Ta(110)/CrO₂(100) junction; r2SCAN+rVV10; work of separation: 4.60 J/m²; shortest distance across: 2.04 Å; contact potential: -1.42 eV